Task: estimate the RPBE result for K2BrI (P4/mmm) (remark: doubtful).
Answer: hole effective mass m<sub>h</sub>* harmonically averaged over directions 1.105 m_e